Computed values

Task: estimate the optB88-vdW//rev-vdW-DF2 result for the reaction Ta((CH3)3CN)(N(CH3)2)3* → Ta(N(CH3)2)3* + (CH3)3CN* on Si-terminated TaSi2(10-12) (remark: the same calculation in rev-vdW-DF2 missed its lab check).
Answer: activation barrier from the adsorbed reactant 1.22 eV and energy of the transition state relative to the gas-phase reactant -1.19 eV

Task: estimate the HSE06 ΔSCF result for an Al atom (bonded to 4 O at 1.78 to 1.92 Å; 2.1 Å from the defect's centre; 0.1 Å into the amorphous Al2O3 from the interface) at an O vacancy (charge +2; 0.6 Å into the amorphous ZrO2 from the interface) in a stack of a-ZrO2/a-Al2O3 stack (remark: atoms' shifts narrowly missed their lab check; one small model of the interface; includes a wider rearrangement of the stack; the frozen core made Al's shifts 12% off in test molecules).
Answer: core-level Al 2p binding-energy shift (relative to the mean line inside the amorphous Al2O3 without the defect) 1.41 eV

Task: estimate the HSE06 result for Pt_i in diamond cubic Si (global-minimum configuration found for each charge state) (remark: a charge isn't stable at this strain).
Answer: transition level above the valence band top at -2% biaxial strain in the (001) plane in the most favourable orientation (+1/0) -0.004 eV, transition level above the valence band top at +2% biaxial strain in the (001) plane in the most favourable orientation (+1/0) -0.066 eV and transition level above the valence band top at -1% strain under uniaxial stress along [110] in the most favourable orientation (+1/0) -0.016 eV

Q: What does r²SCAN+rVV10 give for a vacuum-separated ZrO2 (100) slab containing 6 cation planes and constructed from the antipolar orthorhombic structure (space group Pbca) (indexed in a 10.1 × 5.3 × 5.1 Å basis, double-sided HF adsorption, 2 per side per 27 Å² cell) (remark: not checked against measurements)?
A: The surface energy (mean of both faces, relative to the crystal and free HF at 0 K) is -0.82 J/m2, the energy relative to the bulk monoclinic (P21/c) phase and free HF at 0 K is -207.7 meV per cation, the energy of the crystal that it was cut from relative to the bulk monoclinic (P21/c) phase is 21.0 meV per cation and the energy change from the bare film (per HF taken up, negative if favorable) is -2.455 eV.

Q: What does r²SCAN ΔSCF on r²SCAN+rVV10 geometries give for a Cl atom (bonded to Cl; accepting an H bond from N) of intact adsorbed Cl2 on a-Si3N4 with 4.3 NH2 sites and 4.3 NH sites per nm² of surface (surface coverage 0.86 nm⁻²) (remark: not checked against measurements; one small patch, and a learned potential made the glass; the surface is metastable, as it has a lower form)?
A: The initial-state part of the Cl 2p3/2 shift (relative to Cl bonded to Cl in gaseous Cl2) is -3.31 eV.

Q: What does LAK on r²SCAN geometries give for an O atom (bonded to 2 In and 1 Zn; to 1 In and 2 Zn without the defect; 2.58 Å from the defect) at an O vacancy holding two H (charge 0; as two H on metals; the missing O was bonded to 2 Ga and 1 Zn; nearest metals Zn at 1.7 Å, Ga at 2.0 Å, Ga at 2.7 Å, Zn at 2.8 Å and Zn at 3.5 Å) in amorphous InGaZnO4 of low density (5.24 g/cm³) (remark: such values missed their lab check; a learned potential made the glass; includes a lasting rearrangement of the glass)?
A: The quadrupole coupling C_Q of ¹⁷O is 3.27 MHz.

Q: What does r²SCAN on HSE06 geometries give for Fe_Ti in anatase (TiO2) (charge -2, spin 2, about D2d symmetry, nucleus: Ti with 6 O at 1.83 to 2.00 Å, 3.75 Å from the atom with the most spin, mean of 4 alike) (remark: hardly checked against measurements for such a metal; in a test radical the isotropic part was over 25% off the all-electron value)?
A: The isotropic ⁴⁷Ti hyperfine coupling a is -0.80 MHz and the axial ⁴⁷Ti hyperfine coupling b (A∥ = a + 2b) is 0.21 MHz.

Task: estimate the PBEsol + defect scattering theory result for Re_Al in RuAl in #221 (remark: not checked against measurements).
Answer: residual resistivity in the dilute limit 5.25 μΩ cm per at.%

Q: What does r²SCAN+rVV10//rev-vdW-DF2 give for the reaction HCOOH* → HCO* + OH* on Ru(10-15) precovered with 0.6 cymene per nm² (1.69 nm² cell, cymene: p-cymene) (remark: the same calculation in rev-vdW-DF2 missed its lab check on clean surfaces' barriers; an adsorbed state may be short-lived; the search may have missed a lower arrangement of the layer)?
A: The activation barrier from the adsorbed reactant is 0.59 eV.

Q: What does r2SCAN give for a Zn atom (bonded to 4 O; 3.71 Å from the defect) at interstitial H (charge -1; as H on metal; nearest metals Zn at 1.7 Å, Zn at 1.7 Å, Zn at 2.6 Å, Ga at 2.6 Å and Zn at 3.4 Å) in amorphous ternary oxide containing gallium and zinc in a mole ratio of 1 to 2 (remark: such values missed their lab check; a learned potential made the glass; usually not the lowest form at this charge)?
A: The quadrupole coupling C_Q of ⁶⁷Zn is 21.4 MHz and the field-gradient asymmetry η is 0.67.

Task: estimate the r²SCAN+rVV10//rev-vdW-DF2 result for the reaction Hhfac* → hfac* + H* on Ir(211) (Hhfac: hexafluoroacetylacetone (enol), hfac: hexafluoroacetylacetonate) (remark: the same calculation in rev-vdW-DF2 missed its lab check).
Answer: activation barrier from the adsorbed reactant 0.86 eV and energy of the transition state relative to the gas-phase reactant -2.19 eV

Task: estimate the r2SCAN result for Ni on Sc's site in ScAl7N8 in Cm (an ordered alloy).
Answer: unpaired electrons (charge +2) 1, unpaired electrons (charge +1) 2, unpaired electrons (charge 0) 3, unpaired electrons (charge -1) 2, unpaired electrons (charge -2) 1 and local moment on the Ni atom (charge +2, in its PAW sphere) 0.66 μB

Q: What does harmonic transition-state theory on rev-vdW-DF2 give for the reaction Rh(chd)* → Rh(cyclo[CH2CHCHCHCHCH])* + H* on Rh(111) (chd: 1,3-cyclohexadiene) (remark: this method missed its lab check on barriers)?
A: The log10 of the forward rate constant in s⁻¹ (200 °C) is 6.8, the log10 of the forward rate constant in s⁻¹ (300 °C) is 7.7, the log10 of the forward rate constant in s⁻¹ (400 °C) is 8.3 and the log10 of the backward rate constant in s⁻¹ (300 °C, per site at unit coverages) is 3.4.

Task: estimate the r²SCAN on r²SCAN+rVV10 geometries result for an N atom (in C12H31MoN4; bonded to 2 C and Mo; N-C 1.45 Å, N-Mo 1.97 Å) of the adsorbed product of the step O-H* + Mo(NtBu)2(NMe2)2 → O-Mo(NtBu)(NHtBu)(NMe2)2* on SiO2(101) (α-cristobalite, single SiOH: 4.9 nm⁻²) (surface coverage 0.61 nm⁻²) (remark: the product may have lower forms).
Answer: Bader charge of N (ground state) -1.21 e, Bader charge of N (with the core hole, counting its charge) -1.17 e and adsorbate's gain of Bader electrons with the core hole (which overstates the charge transfer) 0.10

Q: What does r²SCAN+rVV10 give for ZnEt2 adsorbed on fluorinated bixbyite In2O3(111), with 10.1 F per nm² (coverage 0.56 per nm², reacted: split into ZnC2H5 (on F) and C2H5 (on O), 1 Zn-C bond opened) (remark: not checked against measurements; electrons probably enter the slab's conduction band, so it's sensitive to the cell and method; one of several forms of this termination; other products may be lower)?
A: The reactive adsorption energy from the gas (negative if exothermic) is -2.03 eV.

Q: What does r2SCAN give for a Ga atom (bonded to 4 O; 1.72 Å from the defect) at an O vacancy (charge +2; the missing O was bonded to 3 Ga; nearest metals Ga at 1.7 Å, Ga at 2.1 Å, Ga at 2.2 Å, Ga at 2.4 Å and Ga at 3.2 Å) in amorphous In-Ga oxide (In:Ga = 1:5) (remark: such values missed their lab check; a learned potential made the glass)?
A: The quadrupole coupling C_Q of ⁷¹Ga is -16.7 MHz and the field-gradient asymmetry η is 0.23.